According to r²SCAN, the substitutional-interstitial Al-N pair (Al on the Ir site) in Ir in Fm-3m (supercell: 108 sites, separation: 1.79 Å, shared host neighbors: none, Ir neighbors of N: 3) has a shortest N-Ir distance of 1.93 Å.